DFT results

Formula & Symmetry & System & Functional & Remark & Volume per atom [A^3/atom] \\
\hline
Pt2CuIn & P4/mmm, no. 123 & ε_[100] = +1%, uniaxial & PET-OMat-S (machine-learned potential) & - & 15.9 \\
Au3Cu4 & Imm2, no. 44 & +2% biaxial strain parallel to (001) & EAM (force field) & doubtful: it relaxed to a cell whose proportions differ from the given one's by over 8% & 13.9 \\